Crystal, Space group, System, Method, Remark, Square-wire resistivity at 295 K (5 nm wide) [μΩ cm], Square-wire resistivity at 295 K (10 nm wide) [μΩ cm], Square-wire resistivity at 295 K (20 nm wide) [μΩ cm]
Ca₂Pt₂Cd, "Immm, No. 71", "(010) top surface, current along [100], single crystal with fully diffuse surfaces", r2SCAN + a Boltzmann size-effect model, not checked against measurements; its bulk resistivity comes from a calculation that missed its lab check, 26.4, 17.4, 12.9
monoclinic cobalt monogermanide, -, "(100) top surface, current along [010], single crystal with fully diffuse surfaces", r2SCAN + a Boltzmann size-effect model, not checked against measurements; its bulk resistivity comes from a calculation that missed its lab check, 10.9, 8.50, 7.29
Lu₂Ni₂Al, "Immm, No. 71", "(010) top surface, current along [100], single crystal with fully diffuse surfaces", r2SCAN + a Boltzmann size-effect model, not checked against measurements; its bulk resistivity comes from a calculation that missed its lab check, 19.3, 14.9, 12.6